Computed values

DFT (r2SCAN) gives a (100) slab of PdSi26C27 [F-43m] a surface energy of 3.28 J m-2.